Calculated properties

Calculations on InPt2SrZn (space group I-4m2) with PBEsol yield a ρλ perpendicular to the c-axis of 13.12 10⁻¹⁶ Ω m², a (ρλ)_c of 13.05 10⁻¹⁶ Ω m², a Poisson's ratio (Voigt–Reuss–Hill average) of 0.384, a polycrystalline longitudinal sound velocity of 3.500 km s⁻¹, a transverse wave speed cT in a polycrystalline solid of 1.517 km s⁻¹ and an elastic-constant Debye temperature TD of 185.1 K.
With r2SCAN, we obtain for TiNbCu2 (space group P4/mmm) a ρλ perpendicular to the c-axis of 5.403 10⁻¹⁶ Ω m² and a (ρλ)_c of 11.80 10⁻¹⁶ Ω m².
Calculations on CuGaPt2 (space group I4/mmm) with r2SCAN yield a ρλ perpendicular to the c-axis of 13.14 10⁻¹⁶ Ω m² and a (ρλ)_c of 7.485 10⁻¹⁶ Ω m².
With PBEsol, we obtain for Ag2ScY (space group P4/mmm) (constrained to the YScCu2 lattice) a ρλ perpendicular to the c-axis of 9.763 10⁻¹⁶ Ω m² and a (ρλ)_c of 13.13 10⁻¹⁶ Ω m².
With r2SCAN, we obtain for Al2NbV (space group I4/mmm) a ρλ perpendicular to the c-axis of 12.11 10⁻¹⁶ Ω m² and a (ρλ)_c of 7.785 10⁻¹⁶ Ω m².
Calculations on AgAl (space group P4/mmm) with LAK yield a ρλ perpendicular to the c-axis of 8.499 10⁻¹⁶ Ω m² and a (ρλ)_c of 9.814 10⁻¹⁶ Ω m².
Calculations on Ag2CaIn (space group P4/mmm) with PBEsol yield a ρλ perpendicular to the c-axis of 11.32 10⁻¹⁶ Ω m², a (ρλ)_c of 7.979 10⁻¹⁶ Ω m², a Poisson's ratio (Voigt–Reuss–Hill average) of 0.338, a polycrystalline longitudinal sound velocity of 3.516 km s⁻¹, a transverse wave speed cT in a polycrystalline solid of 1.741 km s⁻¹ and an elastic-constant Debye temperature TD of 209.4 K.
With PBEsol, we obtain for CuLa2NiSb2 (space group P-6m2) a ρλ perpendicular to the c-axis of 15.72 10⁻¹⁶ Ω m², a (ρλ)_c of 37.64 10⁻¹⁶ Ω m², a Poisson's ratio (Voigt–Reuss–Hill average) of 0.306, a polycrystalline longitudinal sound velocity of 4.236 km s⁻¹, a transverse wave speed cT in a polycrystalline solid of 2.239 km s⁻¹ and an elastic-constant Debye temperature TD of 260.3 K.